Computed values

a single Au adatom at a close-packed step of Cu(100) was studied in transition-state theory on RPBE with r²SCAN+rVV10's prefactor (remark: the same calculation in r2SCAN+rVV10 missed its lab check on barriers), where its k_terrace per path for hopping (T = 25 °C) equals 29000 s⁻¹, its k_terrace per path for hopping (T = 100 °C) equals 1.1e+06 s⁻¹, its k_terrace per path for hopping (T = 250 °C) equals 6.8e+07 s⁻¹ and its k_terrace per path for hopping (T = 400 °C) equals 6.8e+08 s⁻¹.